Simulation summary

| Formula | Case | Theory | Remark | Adsorption energy (negative if bound) [eV] |
|---|---|---|---|---|
| O3 on the bare (0001) facet of hexagonal La2O3 | coverage 0.83 per nm², intact | RPBE-D3//r2SCAN+rVV10 | - | -0.53 |
| HF/β-Si3N4(0001) with 6.0 nm⁻² Si–H and 6.0 nm⁻² NH | coverage 0.67 per nm², intact | RPBE-D3//r2SCAN+rVV10 | not checked against measurements | -0.39 |